* NH2/W(110), clean surface, intact molecule, surface coverage 0.88 nm^-2: RPA@PBEsol//r²SCAN+rVV10 (remark: not checked against measurements; at best metastable, as a reacted form is lower in r2SCAN+rVV10) adsorption energy (negative if bound) -3.68 eV